DFT results

With r2SCAN, we obtain for the (100) facet of TaTi₈ (space group I4/mmm) (8.7 Å film) an E_surf of 2.01 J/m2. With TM, we obtain for a neutral Sr antisite on the Hf site in strontium hafnium oxide (space group R-3c) (40-atom cell) a total spin moment m_s of the cell of 2 μ_B and a largest local magnetic moment (spin contribution) of 0.203 μ_B. Calculations on AlGa₅Mn₆ (space group Cmmm) with r2SCAN yield a ΔE_f of -0.23 eV atom⁻¹. With optB88-vdW, we obtain for the (11-20) facet of MoTaZr₂C₄ (space group R3m) (6.4 Å film) a DOS near E_F (about ±0.2 eV) of 0.445 states/eV per atom. Calculations on Cd substituting for Bi in Bi2Se3O10 (space group C2/c) (1 in 4) with mTASK yield a calculated maximum gap around the Fermi energy of 4.194 eV and a calculated energy of the lowest unoccupied state relative to the highest occupied state of 0.953 eV. Calculations on the (010) facet of Co₃RbO₆ (space group C2/m) (8.4 Å film) with r2SCAN yield a magnetic moment per atom of 0.40 Bohr magnetons per atom. With PBEsol, we obtain for the (110) facet of MoWTa₂ (space group P4mm) (9.0 Å film) a WF of 4.74 eV. With r2SCAN+SOC, we obtain for Y substituting for Rh in WRh3 (space group P63/mmc) (1 in 18) a DOS near E_F (about ±0.4 eV) of 0.729 states/eV per atom. With DD-RSH-CAM, we obtain for ThRaN₂ (space group P6₃/mmc) a calculated maximum gap around the Fermi energy of 1.337 eV and a calculated energy of the lowest unoccupied state relative to the highest occupied state of 1.337 eV. With HSE12s, we obtain for a Ti-for-Hf substitution (3-fold site) in CrHf₄N₃ (space group P6₃/mmc) (12.5% Ti) a total spin moment m_s of the cell of 6.382 μ_B and a largest local magnetic moment (spin contribution) of 3.724 μ_B. Calculations on the (100) facet of Cu₂Ce₂Mg (space group P4/mbm) (3.9 Å film) with r2SCAN+SOC yield a WF of 2.77 eV. With HSE06, we obtain for a neutral Ti vacancy in Ti3IrRhIn3 (space group P-6) (24-atom cell) a DOS near E_F (about ±0.4 eV) of 0.435 states/eV per atom. Calculations on a Ga-for-Ge substitution in Ba₄GeP (space group Fddd) (1 in 4) with r2SCAN yield a DOS near E_F (about ±0.4 eV) of 0.595 states/eV per atom. Calculations on a two-dimensional (2D) nanosheet of TaHf₂S₃Te₃ with r2SCAN+D3(BJ) (remark: doubtful) yield a WF of 4.67 eV. With PBEsol, we obtain for Ca substituting for Ga in wolframite-type GaTaO4 (space group P2/c) (1 in 4) a total spin moment m_s of the cell of 1 μ_B and a largest local magnetic moment (spin contribution) of 0.124 μ_B. Calculations on Ga substituting for Zn in Cu2ZnGeTe4 (space group I-4) (1 in 4) with r2SCAN yield a substitution energy of 0.59 eV.